At the HSE06 level, AlKTe2 (space group I4/mcm, no. 140) shows a calculated Eg of 2.43 eV.